Simulation summary

Within PET-OMat-S (machine-learned potential), As2HgK2Zn (P-6m2) is found to have an elastic constant C44 of 10.59 GPa.